First-principles data

r²SCAN+D3(BJ) gives Cu2Bi2O2SSe in P4mm a mean electron mass of 0.27 m_e.

In the lab, PbSe (halite, Fm-3m) shows a band gap of 0.26 eV (298 K). r²SCAN+rVV10 predicts that PbSe in I4/mmm has a calculated band gap of 0.72 eV.

MACE-MPA-0 (machine-learned potential) predicts that In2CoNiSn2 in R3m, #160 has an elastic constant C44 of 41.17 GPa, a Poisson's ratio (Hill average) of 0.283, a longitudinal speed of sound in a polycrystal of 4.035 km/s, a transverse speed of sound in a polycrystal of 2.218 km/s and an elastic Debye temperature of 271.6 K.

MACE-MPA-0 (machine-learned potential) gives Ti4Si2CN in P-3m1, #164 (remark: without LO-TO splitting) a top optical phonon of 552 cm-1.

MACE-MPA-0 (machine-learned potential) predicts that Rb2CdTiO4 in I-4, #82 has an elastic constant C44 of 18.71 GPa, a Poisson's ratio (Hill average) of 0.360, a longitudinal speed of sound in a polycrystal of 3.773 km/s, a transverse speed of sound in a polycrystal of 1.767 km/s and an elastic Debye temperature of 219.6 K.

DFT (r2SCAN) predicts that Mo3Mn5 in P4/mmm, #123 (remark: doubtful) has an energy of formation of 0.16 eV/atom.

BLYP predicts that La2RhPdB2N2 in P-4m2, #115 has a volume of 15.1 Å³/atom.

PET-OMat-S (machine-learned potential) predicts that NdMgPO in R-3m, #166 (+1.6% (11-20) biaxial strain) has an energy relative to the unstrained cell of 4.275 meV/atom and a mean in-plane stress, positive in tension of 2.191 GPa.

DFT (r2SCAN) gives ordered Al0.875In0.125N in P-3m1, #164 an onset of strong absorption (10 per μm) of 5.685 eV, a reflectance at 589 nm of 15.80 %, a refractive index at 589 nm of 2.320, an extinction coefficient at 589 nm of 0.000, a refractive index at 193 nm of 3.210 and an extinction coefficient at 193 nm of 0.415.

HISS predicts that beta-zirconium monosilicide in Cmcm, #63 (-1% axial strain in the [001] direction) has a density of states within about 0.2 eV of the Fermi level of 0.214 states/eV per atom, a mean Fermi velocity of 5.838 10⁵ m/s, an energy relative to the unstrained cell of 1.093 meV/atom and a uniaxial stress, positive in tension of -2.076 GPa.

rev-vdW-DF2 gives ZrSn2S4Se2 in Cm, #8 (under uniaxial strain of +2.4% in the [010] direction, other dimensions fixed) a hole mass (harmonic mean over directions) of 0.669 m_e, an energy relative to the unstrained cell of 4.659 meV/atom and a uniaxial stress, positive in tension of 2.585 GPa.

DFT (r2SCAN) gives Mg4Pt3Hg in P4/mmm, #123 a density of 11.11 g/cm³, a mean distance to the nearest neighbour of 2.760 Å, a lattice constant a of 4.298 Å, a lattice constant c of 7.142 Å and a mean distance from the Hg site to its 12 nearest neighbours of 2.923 Å.

PET-OMat-S (machine-learned potential) gives W in Pm-3n (-0.5% uniaxial strain along [110]) an energy relative to the unstrained cell of 0.358 meV/atom and a uniaxial stress, positive in tension of -1.445 GPa.

DFT-PBEsol predicts that a nanosheet of digallium tritelluride has an ionization energy of 4.59 eV.

DFT-PBEsol gives CaCu4SbAs in Cmmm, #65 (at a pressure of 3 GPa) a volume of 15.9 Å³/atom.

N12 predicts that LiBa2AgAs2 in P-6m2, #187 has a volume of 26.7 Å³/atom.

HSEsol+SOC predicts that IrCuAl2 in Cmme, #67 has a calculated band gap of 0.00 eV.

DFT-PBEsol predicts that TiPtCo2 in P21/m, #11 has a volume of 12.6 Å³/atom.

AM05 gives Sr2LaWO6 in C2/m (+0.5% biaxial strain in the (001) plane) a density of states within about 0.2 eV of the Fermi level of 0.416 states/eV per atom.

hybrid DFT (HSE06) predicts that Li4SiGeS6 in Cm (+3% biaxial strain in the (001) plane, other dimensions held) has a calculated smallest direct gap of 2.402 eV, an energy relative to the unstrained cell of 8.901 meV/atom and a mean in-plane stress, positive in tension of 2.340 GPa.

DFT-PBEsol predicts that Mn3AsCl2Br in Pm, #6 has a shortest distance from As to its first shell of neighbours of 2.445 Å and a longest distance from As to its first shell of neighbours of 2.464 Å.

DFT (LDA) predicts that D03 Cu3Al (-0.5% axial strain in the [111] direction) has a volume of 11.6 Å³/atom.

DFT-PBEsol gives MgZnSn2O6 in R3, #146 an energy of formation of -1.92 eV/atom.

DFT-PBEsol gives Y2Ga4AlInN8 in Amm2 a volume of 13.2 Å³/atom.